Crystal & Symmetry & Functional & Volume per atom [Å³/atom] \\
\hline
Sc11Zn4In9 & Cmmm & DFT (r2SCAN) & 21 \\
TaCoNiGa & F-43m & DFT (r2SCAN) & 13 \\